Computed values

Sr6CdHf(BO3)6 (R-3) by harmonic phonons in HSE06 (as a correction to r2SCAN's) → 1D u$_{rms}$ (Sr, 298 K, HSE06) 0.096 Å, average vibrational frequency of Sr (HSE06) 127 cm-1
FeSrSbO$_{5}$ (C2/c) by harmonic phonons in HSE06 (as a correction to r2SCAN's, with PBEsol+U's Born charges) → 1D u$_{rms}$ (Sr, 298 K, HSE06) 0.099 Å, average vibrational frequency of Sr (HSE06) 132 cm-1